First-principles data

[DFT (r2SCAN)] orthorhombic Al2RhSr in Cmcm: field gradient Vzz (Al) = 3.52 ×10²¹ V/m², field gradient's asymmetry (Al) = 0.01, quadrupole coupling size (Al) = 12.5 MHz, highest NQR line (Al) = 3.74 MHz
[r2SCAN+SOC] tetragonal ordered KGa0.5Al0.5Te2 in I-4: r2SCAN gap with the coupling = 1.84 eV
[DFT (r2SCAN)] monoclinic Na2CaMgP2O8 in P21/c: energy of formation = -2.79 eV/atom
[DFT (r2SCAN)] trigonal Mo3V8Nb in P3m1: electrons per atom (filled shells, Nb 4d) = 4.2, band centre from the Fermi level (filled shells, Nb 4d) = -2.00 eV, electrons per atom (filled shells, V 3d) = 4.0, band centre from the Fermi level (filled shells, V 3d) = -1.71 eV, electrons per atom (filled shells, Mo 4d) = 5.2, band centre from the Fermi level (filled shells, Mo 4d) = -2.18 eV
[DFT (r2SCAN)] monoclinic In5Cu2Sc4 in P2/m: reflectance (450 nm) = 46 %, reflectance (550 nm) = 52 %, reflectance (633 nm) = 55 %, reflectance (650 nm) = 56 %
[DFT (r2SCAN)] alpha-NbO2 in I41/a: electrons per atom (filled shells, Nb 4d) = 2.8, band centre from the valence band top (filled shells, Nb 4d) = -4.47 eV, electrons per atom (filled shells, O 2p) = 4.9, band centre from the valence band top (filled shells, O 2p) = -5.02 eV
[DFT (r2SCAN)] monoclinic NiTaHfP in P21/m: electrons per atom (filled shells, Hf 5d) = 3.2, band centre from the Fermi level (filled shells, Hf 5d) = -2.59 eV, electrons per atom (filled shells, Ta 5d) = 4.1, band centre from the Fermi level (filled shells, Ta 5d) = -2.55 eV, electrons per atom (filled shells, Ni 3d) = 8.7, band centre from the Fermi level (filled shells, Ni 3d) = -2.65 eV
[DFT (r2SCAN)] monoclinic PtNi3Fe2 in C2/m: net moment = 1.43 μB/atom
[r2SCAN shifted to the HSE06 gap] orthorhombic TaInBi2O7 in Imma: refractive index at long wavelengths = 2.37, electronic permittivity = 5.61, refractive index at 589 nm = 2.47, birefringence at long wavelengths = 0.040, birefringence at 589 nm = 0.056, Abbe number = 17
[r2SCAN+rVV10] hexagonal PtSrSb in P-6m2, 121Sb nuclear gamma resonance (NGR) spectrum: isomer shift against InSb (Sb) = 1.66 mm/s, quadrupole coupling (Sb) = 2.14 mm/s, field gradient Vzz (Sb) = -4.89 ×10²¹ V/m², field gradient's asymmetry (Sb) = 0.00
[DFT (r2SCAN)] CaCu4P2 in P42/mnm: reflectance (450 nm) = 45 %, reflectance (550 nm) = 48 %, reflectance (633 nm) = 45 %, reflectance (650 nm) = 45 %
[DFT (r2SCAN)] orthorhombic Ga8Pd3La3 in Immm: mean Bader charge (La) = 1.46 e, mean Bader charge (Pd) = -0.74 e, mean Bader charge (Ga) = -0.27 e
[DFT (r2SCAN)] tetragonal ZnSr4Ba in P4/mmm: site moments (Ba) = -0.07 μB, site moments (Zn) = 0.11 μB
[DFT (r2SCAN)] orthorhombic CaRb2CsF5 in Immm: hole mass (along b) = 3.9 m_e, hole mass (along a) = 31 m_e, hole mass (along c) = 50 m_e
[r2SCAN+rVV10] rhombohedral YbAgK2Cl6 in R-3m: net moment = 0.00 μB/atom
[r2SCAN+rVV10 shifted to the HSE06 gap] monoclinic HgBi2O4 in C2/m: refractive index at 589 nm (perpendicular to the ab plane) = 2.41, refractive index at 589 nm (along a) = 2.55, refractive index at 589 nm (along b) = 2.57
[DFT (r2SCAN)] hexagonal PaSiB in P-6m2: unscreened plasma energy of free electrons = 4.22 eV, least unscreened plasma energy over polarisations = 3.65 eV, lowest plasmon = 17.49 eV, sunlight absorbed by an opaque piece = 43 %, daylight through a 10 nm film = 27 %, width of hyperbolic range = 0.00 eV
[DFT (r2SCAN)] orthorhombic In4AuIrSr2 in Amm2 (remark: metallic, and in good metals electrons carry most of the heat): bulk over shear modulus = 1.99, longitudinal sound speed = 3.29 km/s, transverse sound speed = 1.81 km/s, mean sound speed = 2.02 km/s, Debye temperature = 205 K, minimum lattice thermal conductivity = 0.45 W/(m K)
[r2SCAN+U] triclinic Dy2CoS2O14Te2 in P-1: Curie Weiss temperature without 4f moments = -2.1 K
[DFT (r2SCAN)] tetragonal Sn4Ni15V in P4/mmm: mean Bader basin volume (V) = 9.2 Å³, mean Bader basin volume (Ni) = 11.7 Å³, mean Bader basin volume (Sn) = 14.7 Å³
[DFT (r2SCAN)] Sc4HfIn5 in P4/mmm: plasma frequency = 3.56 eV, rms Fermi velocity = 4.51 ×10⁵ m/s, resistivity times mean free path = 19.1 ×10⁻¹⁶ Ω m², lowest plasma frequency = 2.22 eV, highest plasma frequency = 4.07 eV, resistivity times mean free path along best axis = 14.9 ×10⁻¹⁶ Ω m²
[r2SCAN+SOC] orthorhombic yttrium oxytungstate (Y2WO6) in P212121: valence spin splitting = 0.00 meV, conduction spin splitting = 6 meV, conduction spin splitting coefficient α = 0.09 eV Å
[r2SCAN+rVV10 shifted to the HSE06 gap] monoclinic C10H6Cd2Cl4CuN4O4 in C2/c: refractive index at 589 nm (at 11° from a) = 1.63, refractive index at 589 nm (along b) = 1.78, refractive index at 589 nm (at 22° from c) = 1.86
[r2SCAN+rVV10 shifted to the HSE06 gap] monoclinic C6H3Li2N3O7 in P21: refractive index at long wavelengths = 1.70, electronic permittivity = 2.89, refractive index at 589 nm = 1.73, birefringence at long wavelengths = 0.255, birefringence at 589 nm = 0.276, Abbe number = 30